Simulation summary

1. Na2LiTlI4 [Cmmm], +1% biaxial strain in the (010) plane, other dimensions held: DFT (LDA) energy relative to the unstrained structure 1.070 meV/atom, mean in-plane normal stress in the tension-positive convention 0.529 GPa